DFT results

r2SCAN predicts that ordered MnS0.25Se0.75 (Cm) (remark: not the ground state) has a mean distance from the Mn site to its 4 nearest neighbours of 2.535 Å.